SSeTe2Zr2 (space group P3m1), under uniaxial strain of -1% in the [11-20] direction / r2SCAN+D3(BJ) (remark: without LO-TO splitting) / ω_max(Γ): 293 cm⁻¹
RbYIn2Br6 (rubidium yttrium indium bromide) (space group R3) / r²SCAN / conduction-band effective mass: 1.88 m₀
S4SeZn5 (space group R3m) / r²SCAN / formation energy per atom: -0.96 eV atom⁻¹
Ca4Si2Se7S (space group Pm), -0.8% biaxial strain in the (100) plane / r2SCAN+D4 / mean clamped-ion dielectric constant: 5.407 / zero-frequency electronic refractive index (directional average): 2.325
wurtzite boron phosphide, under uniaxial strain of +1.6% in the [0001] direction / r²SCAN / softest optical mode frequency at q = 0 (negative if unstable): 228.1 cm⁻¹ / isotropic average of the lattice thermal conductivity tensor at 300 K: 369.0 W/m·K / lattice contribution to the thermal conductivity normal to the c axis at 300 K: 400.2 W/m·K / κL along the c axis at 300 K: 306.7 W/m·K / average κL at 300 K (isotopically pure): 403.1 W/m·K; vs observed: unstrained BP (F-43m): thermal conductivity 490 W/(m K); unstrained BP (zincblende, F-43m): thermal conductivity 4.6 W/(cm K)
4H-tin(IV) sulfide, at p = 6 GPa / rev-vdW-DF2 / average volume per atom: 20.3 A^3/atom
NbZnI4 (space group C2/m) / PET-OMAD-S (machine-learned potential) (remark: doubtful: it includes the strain energy of another functional's geometry) / formation energy per atom: -0.47 eV atom⁻¹
intermetallic BaLaZn2In2 (space group P-3m1) / MACE-MPA-0 (machine-learned potential) / Hill shear modulus: 21.98 GPa / Young's modulus E in the Hill approximation: 53.65 GPa / Γ-point frequency of the computational cell's topmost phonon branch: 149.8 cm⁻¹ / Poisson's ratio νH in the Hill approximation: 0.220 / longitudinal acoustic velocity (polycrystalline average): 3.177 km/s / shear sound speed (polycrystalline): 1.903 km/s
intermetallic V3Cr2W7 (space group Immm) / rev-vdW-DF2 / calculated E_gap: 0.00 eV
InAlS2 (space group Pnma) / PET-OMat-S (machine-learned potential) (remark: without LO-TO splitting) / ω_max(Γ): 554 cm⁻¹
In2MgS3Se (space group P1) / HSE / calculated direct gap Eg,dir: 2.755 eV
intermetallic V6CoPd (space group Pm-3) / r²SCAN / resistivity ρ at 300 K: 110.8 μΩ·cm